Computed values

Compound & Space group & Functional & E_f [eV/atom] \\
\hline
CuCrO4 & P-1 & r2SCAN+U+rVV10 & -1.31 \\
Li2Bi4Te & R-3m & r2SCAN+D4 & -0.41 \\
Ac4PoTe5 & Pmc21 & r2SCAN+rVV10 & -1.86 \\
ZnGe2S3 & Amm2 & r²SCAN & -0.45 \\
Ba16Ag15SiSb15Te & Amm2 & HSEsol & -0.89 \\
AcHf2NbN4 & R-3m & r²SCAN & -1.52 \\
L10 CoPt & P4/mmm & r²SCAN & -0.14 \\
Zr4Mn3Fe3Ni2 & P63/mmc & r²SCAN & -0.20 \\
Na2PdPtIn & P2/m & r2SCAN+rVV10 & -0.30 \\
Cu4ScSe4 & P-3m1 & r²SCAN & -0.62 \\
Ag2SnCl6 & R-3 & r2SCAN+rVV10 & -0.99 \\
ZrVSi & I4/mmm & r²SCAN & -0.80 \\